{"compound": "alpha-quartz GeO2", "space_group": "P3121", "system": "(0001) surface, 9.5 Å film", "method": "PBEsol", "electron affinity [eV]": 4.75}
{"compound": "hafnium zirconium sulfide Hf2ZrS6", "system": "two-dimensional structure", "method": "PBEsol", "electron affinity [eV]": 5.27}
{"compound": "yttrium aluminum indium nitride YAlInN3", "space_group": "P3m1, No. 156", "system": "(11-20) surface plane, 8.1 Å thick film", "method": "r2SCAN", "electron affinity [eV]": 2.81}
{"compound": "MoWSTe3", "space_group": "Pmc21, No. 26", "system": "two-dimensional structure, 2-layer stack", "method": "PBE0@PBE", "remark": "doubtful", "electron affinity [eV]": 2.96}